WC predicts that Sr2Y2AgAuSe2Te4 (Amm2) (remark: doubtful: it includes the strain energy of another functional's geometry) has an energy relative to the composition-weighted average of SrYAuSeTe2 and SrYAgSeTe2 in their Cmcm forms of -0.362 meV per atom.